First-principles data

r2SCAN+rVV10 predicts that tetragonal Pd4Pt4Bi (space group I4/mmm, tetragonal) has a density of 16.56 g/cm³, an energy above competing phases of 18 meV/atom, a cohesive energy of 5.09 eV/atom and a states at Fermi level of 0.94 per eV per atom.

r²SCAN predicts that orthorhombic ZnBe4S5 (space group Cmc2_1, orthorhombic) has a density of 2.82 g/cm³, an energy above competing phases of 19 meV/atom and a cohesive energy of 4.29 eV/atom.

r2SCAN+rVV10 predicts that ThCdAs2 (space group P3m1) has a density of 7.29 g/cm³, an energy above competing phases of 130 meV/atom and a cohesive energy of 4.30 eV/atom.

r2SCAN+rVV10 predicts that monoclinic Se4O7 (space group P2_1, monoclinic) has a density of 4.28 g/cm³ and a cohesive energy of 3.44 eV/atom.

r²SCAN predicts that trigonal Zr2Rh3Ir3Au4 (space group P-3m1, trigonal) has a density of 15.97 g/cm³, a cohesive energy of 5.72 eV/atom and a states at Fermi level of 0.556 per eV per atom.

r2SCAN+U predicts that monoclinic NaYMgWO6 (space group P2_1, monoclinic) has a density of 6.05 g/cm³ and an energy above competing phases of -15 meV/atom.

r²SCAN gives trigonal SrBiSbO6 (space group P312, trigonal) a density of 6.21 g/cm³, an energy above competing phases of 15 meV/atom and a cohesive energy of 4.41 eV/atom.

r²SCAN gives orthorhombic Y2Ta3Ge4 (space group Pnma, orthorhombic) a density of 10.00 g/cm³, an energy above competing phases of -51 meV/atom, a cohesive energy of 6.01 eV/atom and a states at Fermi level of 0.29 per eV per atom.

r2SCAN+rVV10 gives cubic Y6Al2N (space group Fm-3m, cubic) a density of 4.56 g/cm³, an energy above competing phases of 75 meV/atom, a cohesive energy of 4.91 eV/atom and a states at Fermi level of 0.82 per eV per atom.

r2SCAN+rVV10 gives orthorhombic IrAsSe (space group Pca2_1, orthorhombic) a density of 10.89 g/cm³ and a cohesive energy of 5.07 eV/atom. Measurements on IrAsSe (pyrite-type derivative) find a density of 10.97 g/cm³ (298 K, X-ray density).

r2SCAN+rVV10 gives trigonal GeSi8C9 (space group P31m, trigonal) a density of 3.57 g/cm³, an energy above competing phases of 43 meV/atom and a cohesive energy of 6.47 eV/atom.

r²SCAN predicts that hexagonal Sc2MgC (space group P6_3/mmc, hexagonal) has a density of 2.70 g/cm³, an energy above competing phases of 8 meV/atom, a cohesive energy of 4.79 eV/atom and a states at Fermi level of 0.37 per eV per atom.

r²SCAN predicts that tetragonal Zr3Pd5In (space group P4/nmm, tetragonal) has a density of 9.47 g/cm³, an energy above competing phases of 83 meV/atom, a cohesive energy of 5.14 eV/atom and a states at Fermi level of 0.68 per eV per atom.

r2SCAN+rVV10 gives GaAsO3 (space group C2/c) a density of 5.13 g/cm³, an energy above competing phases of 77 meV/atom and a cohesive energy of 4.57 eV/atom.

GGA-PBEsol predicts that cubic FrSm63 (space group Fm-3m, cubic) has a density of 7.86 g/cm³, an energy above competing phases of 36 meV/atom and a states at Fermi level of 1.32 per eV per atom.

r²SCAN gives hexagonal Mn3Ge (space group P6_3/mmc, hexagonal) a density of 7.22 g/cm³, an energy above competing phases of 36 meV/atom, a cohesive energy of 3.51 eV/atom and a states at Fermi level of 0.59 per eV per atom.

r2SCAN+rVV10 gives PbCd2Br6 (space group R-3m) a density of 5.50 g/cm³, an energy above competing phases of 32 meV/atom and a cohesive energy of 2.65 eV/atom.

r2SCAN+U predicts that Ba24Co7O36(CO4) (space group P-4m2) has a density of 5.93 g/cm³ and an energy above competing phases of 13 meV/atom.

r²SCAN predicts that monoclinic BaLaPd2 (space group P2_1/m, monoclinic) has a density of 7.20 g/cm³, an energy above competing phases of -3 meV/atom, a cohesive energy of 4.26 eV/atom and a states at Fermi level of 0.63 per eV per atom.

r²SCAN gives monoclinic Li7MgScHf6N12 (space group C2, monoclinic) a density of 7.93 g/cm³, an energy above competing phases of 14 meV/atom and a cohesive energy of 5.71 eV/atom.

r²SCAN predicts that tetragonal MnFeAl4 (space group P4/mmm, tetragonal) (without spin polarization) has a density of 4.77 g/cm³, a cohesive energy of 3.87 eV/atom and a states at Fermi level of 1.206 per eV per atom.

r²SCAN gives trigonal GeSi35C36 (space group P3m1, trigonal) a density of 3.31 g/cm³, an energy above competing phases of 12 meV/atom and a cohesive energy of 6.41 eV/atom.

r²SCAN predicts that monoclinic CuInMo2O8 (space group C2/c, monoclinic) has a density of 6.04 g/cm³, an energy above competing phases of -6 meV/atom and a cohesive energy of 5.20 eV/atom.

r2SCAN+U gives triclinic Sc4V2O11 (space group P-1, triclinic) a density of 3.53 g/cm³ and an energy above competing phases of 28 meV/atom.

r2SCAN+rVV10 gives monoclinic BiAsS4 (space group P2_1, monoclinic) a density of 4.42 g/cm³, an energy above competing phases of 72 meV/atom and a cohesive energy of 3.17 eV/atom.

r²SCAN gives monoclinic SnSi2O5 (space group P2_1/c, monoclinic) a density of 3.32 g/cm³, an energy above competing phases of 36 meV/atom and a cohesive energy of 5.93 eV/atom.

r²SCAN gives hexagonal W9Re2N18 (space group P-62m, hexagonal) a density of 12.60 g/cm³, an energy above competing phases of 99 meV/atom, a cohesive energy of 6.31 eV/atom and a states at Fermi level of 0.17 per eV per atom.

r2SCAN+rVV10 predicts that BiO2 (space group P4/m) has a density of 6.88 g/cm³, an energy above competing phases of 194 meV/atom and a cohesive energy of 3.69 eV/atom.

r²SCAN gives triclinic LaBi12Sc11O36 (space group P1, triclinic) a density of 7.41 g/cm³.

r²SCAN gives triclinic Gd3AuO6 (space group P-1, triclinic) a density of 9.01 g/cm³, an energy above competing phases of -14 meV/atom and a cohesive energy of 6.16 eV/atom.

r2SCAN+rVV10 predicts that orthorhombic Rb2CaSe2 (space group Ibam, orthorhombic) has a density of 3.24 g/cm³, an energy above competing phases of 76 meV/atom and a cohesive energy of 3.47 eV/atom.

r²SCAN predicts that Ca3(PO4)2 (space group P21/c) has a density of 3.06 g/cm³, an energy above competing phases of 19 meV/atom and a cohesive energy of 5.87 eV/atom. Experimentally, Ca3(PO4)2 (phase not stated) has a cohesive energy of 7278 kJ/mol (298 K, enthalpy of atomisation at 298.15 K). Experimentally, Ca3(PO4)2 (whitlockite, R3c) has a density of 3.14 g/cm³ (298 K).